Simulation summary

RuPt8 in I4/mmm by DFT (r2SCAN) -> average DOS within approximately ±0.4 eV of the Fermi level 1.490 states/eV per atom
LaAlGe2, (001) film, about 7 Å thick (on the ordered crystal's own axes), with Sn for the outermost Al by vdW-DF-cx -> computed VBM–CBM gap 0.00 eV
stannite-type CZTSe, Mn dopant on a Cu site, 1 out of 8 by r²SCAN+rVV10 (remark: doubtful: the moment doesn't fit the electron count, so bands are partly filled on this k-mesh) -> total magnetization of the cell 4.519 Bohr magnetons, largest on-site spin moment 4.332 Bohr magnetons
intermetallic WPd6Zn in P4/mmm, no. 123, neutral Pd-site vacancy (next to 8 Pd, 2 W and 2 Zn), 32-atom simulation cell by HISS -> average DOS within approximately ±0.4 eV of the Fermi level 0.265 states/eV per atom
Ba2SeS3 in P1 by DFT-PBEsol -> direction-averaged hole mass mh (harmonic mean) 1.213 mₑ, G_VRH 13.28 GPa, VRH-averaged elastic modulus E 35.77 GPa, ω_max(Γ) of the simulation cell 457.8 1/cm, BaS2–BaSe2 mixing energy (C2/c endmembers as reference) 10.75 meV atom⁻¹, ν (Hill average) 0.347
CuAgPbTe3 (copper silver lead telluride) in P1, no. 1 by DFT-PBEsol -> ρ_calc 6.778 g/cm^3, mean nearest-neighbour (NN) spacing 2.628 Å, mean bond length at the Cu site for 4-fold coordination 2.536 Å, mean bond length at the Ag site for 4-fold coordination 2.730 Å
SrAuP (strontium gold phosphide) in P213, no. 198, Y dopant on a Sr site, 1 out of 8 by DFT (r2SCAN) -> substitution energy E_sub 0.42 eV
intermetallic Ni3Zn in I4/mmm, no. 139, neutral Ni-site vacancy (site 3 of 3), 32-atom simulation cell by DFT-PBEsol -> average DOS within approximately ±0.4 eV of the Fermi level 1.189 states/eV per atom, spin polarisation in the vicinity of the Fermi level -30.54 %, total magnetization of the cell 7.096 Bohr magnetons, largest on-site spin moment 0.441 Bohr magnetons
MgSc3Ni2 in P4/mmm by DFT-PBEsol -> volume 17.8 Å³ per atom
intermetallic BaSr4Ca in P4/mmm, no. 123 by DFT-PBEsol -> volume 50.5 Å³ per atom
Ti4ZnN2 (titanium zinc nitride) in Cmcm, no. 63, neutral Ti-site vacancy (4-fold site), 42-atom cell, chemical potentials of the pure elements by MACE-MPA-0 (machine-learned potential) -> defect formation energy 4.00 eV
InBPSb in P3m1, no. 156 by DFT (r2SCAN) -> elastic tensor component C44 36.32 GPa, ν (Hill average) 0.233, polycrystalline longitudinal elastic wave velocity vl 5.217 km s⁻¹, transverse acoustic velocity vT in polycrystalline form 3.079 km s⁻¹, elastic-constant Debye temperature TD 363.3 K
intermetallic VRuRh4 in P2/m, no. 10 by DFT (r2SCAN) -> bulk modulus K 279 GPa
ScZr4N4 (scandium zirconium nitride) in I4/m, no. 87 by hybrid DFT (HSE06) (remark: doubtful: it includes the strain energy of another functional's geometry) -> formation energy per atom -1.71 eV atom⁻¹
Sn3S4Se2 in R3 by MACE-MPA-0+D3(BJ) (machine-learned potential) -> elastic tensor component C44 11.63 GPa, ν (Hill average) 0.240
AcGaF6 (actinium gallium fluoride) in R-3m, no. 166, (11-20) face, 7.1 Å thick film by DFT (r2SCAN) -> electron affinity 2.43 eV
Hg2Zn3S4Se in Cm, no. 8 by PET-MAD-S 1.6+D3(BJ) (machine-learned potential) -> G_VRH 22.88 GPa, VRH-averaged elastic modulus E 61.49 GPa, ν (Hill average) 0.344, polycrystalline longitudinal elastic wave velocity vl 3.995 km s⁻¹, transverse acoustic velocity vT in polycrystalline form 1.950 km s⁻¹, elastic-constant Debye temperature TD 232.0 K
baddeleyite-type titania(010) surface in P21/c, no. 14, 7.3 Å thick film by DFT (LDA) -> electron affinity 4.21 eV; vs experiment: TiO2 (rutile, P42/mnm): electron affinity = 4 eV (single crystal, derived from Au barrier height, assuming effective mass 9 m0, Au Schottky barrier)
Ba2SrCu3As3 (barium strontium copper arsenide) in R32, no. 155 by PET-MAD-S 1.6 (machine-learned potential) -> bulk modulus K 57 GPa
intermetallic Li4Cd4TiAg in P4/m, no. 83 by WC (remark: doubtful: it includes the strain energy of another functional's geometry) -> formation energy per atom -0.07 eV atom⁻¹
Cd3Hg2Se5 (cadmium mercury selenide) in Cm, no. 8, neutral Se-site vacancy (site 3 of 3), 30-atom cell, chemical potentials of the pure elements by DFT (LDA) -> defect formation energy 2.11 eV
copper indium sulfide (CuInS2) in Pna21, no. 33, (010) face, 11.6 Å thick film by DFT (r2SCAN) -> ionization potential 5.19 eV; vs experiment: CuInS2 (I-42d): ionisation energy = 5.05 eV
intermetallic Sc2PtPd(110) surface in Fm-3m, no. 225, 13.8 Å thick film by hybrid DFT (HSE06) -> average DOS within approximately ±0.2 eV of the Fermi level 0.532 states/eV per atom
Al5Ge in Cmmm, neutral Ge-on-Al antisite (site 3 of 3), 36-atom cell, Al-rich by DFT (r2SCAN) -> defect formation energy -0.07 eV
intermetallic Co5NiAl6(100) surface in P2/m, no. 10, 6.0 Å thick film by hybrid DFT (HSE06) -> WF 4.81 eV
VMo6 in R-3m, (0001) surface, 6.3 Å film by hybrid DFT (HSE06) -> computed VBM–CBM gap 0.00 eV
NbIr3 in Pm-3m, Cd substituting for Ir, 1 in 24 by r²SCAN+SOC -> average DOS within approximately ±0.4 eV of the Fermi level 0.425 states/eV per atom
YSc2GaN4 (yttrium scandium gallium nitride) in Pm, no. 6 by PBE0 -> computed maximum bandgap in the neighbourhood of the Fermi energy 3.522 eV, computed E_LUMO − E_HOMO 3.522 eV
Rb2AgPS4(100) surface in P-1, no. 2, 11.5 Å thick film by DFT-PBEsol -> electron affinity 1.93 eV
Hf4TiN5 (hafnium titanium nitride) in I4/m, no. 87, (001) face, 4.5 Å thick film by DFT-PBEsol -> average DOS within approximately ±0.2 eV of the Fermi level 0.550 states/eV per atom
FrPbSb in C2/m by r²SCAN+SOC -> average DOS within approximately ±0.2 eV of the Fermi level 0.150 states/eV per atom
SbAt3 in R-3, no. 148 by DFT (LDA) -> computed minimum direct band gap 1.332 eV